With DFT-r2SCAN, we obtain for a Cl-on-S substitution complexed with a S vacancy in tungstenite (tungsten(IV) sulfide) (P63/mmc, no. 194) (2H polytype, at the measured lattice, charge +1, atom: W with 4 S at 2.39 Å and 1 Cl at 2.43 Å, 2.4 Å from the defect) a Bader charge of W (ground state) of 1.14 e and a change in the Bader charge of W (from the perfect crystal) of -0.22 e.
Calculations on a W atom (in Cl5W; bonded to 5 Cl, and to 3 Ir of the surface) of reacted WCl6 (split into Cl5W (on Ir) and Cl (on Ir)) on bare Ir(111) (coverage 0.98 per nm²) with r2SCAN on r2SCAN+rVV10 geometries (remark: other products may be lower) yield a Bader charge of W (ground state) of 1.83 e, a Bader charge of W (with the core hole, counting its charge) of 1.35 e and an adsorbate's gain of Bader electrons with the core hole (which overstates the charge transfer) of 1.26.
With DFT-r2SCAN, we obtain for W in an interstitial position in hexagonal titanium carbosilicide (Ti3SiC2) (P63/mmc, no. 194) a Bader charge of W of -0.78 e, a magnetic moment of W of 0.0 μB, a relaxation volume of 15.6 Å³, a shortest W-Si distance of 2.37 Å and a shortest W-Ti distance of 2.56 Å.
Calculations on one W atom on a free-standing 1H-TaS2 sheet with an O impurity on one S site of the upper surface (as adsorbed, bottom-side approach) with rev-vdW-DF2 yield a Bader charge of W of 0.91 e, a Hirshfeld moment of W of 0.00 μB, a net spin moment of 0 μB, a shortest W-S distance of 2.27 Å and a shortest W-Ta distance of 2.48 Å.
With DFT-r2SCAN, we obtain for a Cl-on-Se substitution complexed with a Cl-on-Se substitution in 2H-tungsten(IV) selenide (polytype 2H, measured unit-cell dimensions, charge q = 0) a Bader charge of W (mean over 3 atoms 1.7 Å from the defect's centre) of 1.08 e, a Bader charge of Se (mean over 11 atoms 3.6 Å from the defect's centre) of -0.53 e and a Bader charge of W (mean over 3 atoms 3.8 Å from the defect's centre) of 1.09 e.
With r2SCAN on r2SCAN+rVV10 geometries, we obtain for a surface W atom (bonded to 10 W, and to C of the adsorbate; 0.1 Å above the adsorbate-free surface's top heavy atom; one of 4 alike) beside reacted tricarbonyl(1,3-cyclohexadiene)ruthenium (split into C8H8O2Ru (on W) and CO (on W)) on bare W(110) (coverage 0.88 per nm²) (remark: other products may be lower) a Bader charge of W (ground state) of 0.26 e, a Bader charge of W (with the core hole, counting its charge) of -0.34 e and a range of the initial-state W 4f7/2 shifts over the like atoms (highest less lowest) of 0.12 eV.
Calculations on a W-on-Ni substitution in cubic nickel monoaluminide (NiAl) (Pm-3m, no. 221) with DFT-r2SCAN yield a Bader charge of W of -3.39 e, a magnetic moment of W of 0.0 μB, a relaxation volume of 8.9 Å³, a shortest W-Al distance of 2.55 Å and a shortest W-Ni distance of 2.89 Å.
Calculations on a W atom (in C6O6W; bonded to 6 C) of reacted W(CO)6 (inserted into a surface Si-N bond) on non-crystalline Si3N4 functionalized with NH2 at 4.3 groups/nm² and NH at 4.3 groups/nm² (0.86 nm⁻² coverage) with r2SCAN on r2SCAN+rVV10 geometries (remark: one small patch, and a learned potential made the glass; the surface is metastable, as it has a lower form; other products may be lower) yield a Bader charge of W (ground state) of 1.56 e, a Bader charge of W (with the core hole, counting its charge) of 1.28 e and an adsorbate's gain of Bader electrons with the core hole (which overstates the charge transfer) of 0.15.
Calculations on one W atom on a suspended 1H-MoS2 monolayer having a single upper-face S vacancy, with 4% biaxial tensile strain (at its adsorption site for approach from above) with r2SCAN+rVV10 yield a Bader charge of W of 0.71 e, a Hirshfeld moment of W of 0.00 μB, a net spin moment of 0 μB, a shortest W-S distance of 2.40 Å and a shortest W-Mo distance of 2.44 Å.
With DFT-r2SCAN, we obtain for W occupying the Al site at the (110) glide plane, sheared to the top of the [001] slip barrier, in cubic ruthenium monoaluminide (RuAl) (Pm-3m, no. 221) (remark: this method probably overstates the magnetism) a Bader charge of W (on the site nearest the fault plane) of 0.79 e, a distance from W to its nearest atom (on the site nearest the fault plane) of 2.464 Å, a Bader charge of W (far from the fault) of 0.91 e and a distance from W to its nearest atom (far from the fault) of 2.592 Å.
Calculations on W migration by the interstitial mechanism in Ta2C (P-3m1) with DFT-r2SCAN yield a Bader charge of W (at the transition state) of -0.55 e, a magnetic moment of W (at the transition state) of 0.0 μB, a relaxation volume (at the transition state) of 25.4 Å³, a shortest W-C distance (at the transition state) of 2.06 Å and a shortest W-Ta distance (at the transition state) of 2.27 Å.
Calculations on W diffusing by the vacancy mechanism in hexagonal rhenium (Re) (P63/mmc, no. 194) (on the Re sublattice, in a pair with one Re vacancy) with DFT-r2SCAN yield a Bader charge of W (in the lowest state) of 0.59 e, a magnetic moment of W (in the lowest state) of 0.0 μB, a relaxation volume (in the lowest state) of -3.3 Å³ and a shortest W-Re distance (in the lowest state) of 2.71 Å.
Calculations on one W atom on free-standing pristine monolayer 1H-MoSe2 (where it lands) with r2SCAN+rVV10 yield a Bader charge of W of 0.54 e, a Hirshfeld moment of W of 3.92 μB, a net spin moment of 6 μB, a shortest W-Se distance of 2.50 Å and a shortest W-Mo distance of 3.14 Å.
Calculations on a W atom (bonded to 1 O at 2.12 Å and 10 W at 2.61 to 3.29 Å; in the electrode's outer plane) in a stack of amorphous HfO2 MIM capacitor with W(110) electrodes with DFT-r2SCAN (remark: one small model of the interface; the stack has a lower, rebuilt form) yield a Bader charge of W (ground state) of 0.25 e.
Calculations on a W atom (bonded to 6 F, and to 2 O of the surface) of intact adsorbed WF6 on hydroxylated monoclinic HfO2(-111), with 2.3 terminal OH and 2.3 bridging OH per nm² (coverage 0.76 per nm²) with r2SCAN on r2SCAN+rVV10 geometries yield a Bader charge of W (ground state) of 3.31 e.
With r2SCAN on r2SCAN+rVV10 geometries, we obtain for a W atom (bonded to 6 C) of intact adsorbed W(CO)6 on bare Si(100) slab with p(2×2) dimer buckling (0.85 nm⁻² coverage) (remark: at best metastable, as a reacted form is lower) a Bader charge of W (ground state) of 1.61 e, a Bader charge of W (with the core hole, counting its charge) of 1.32 e and an adsorbate's gain of Bader electrons with the core hole (which overstates the charge transfer) of 0.27.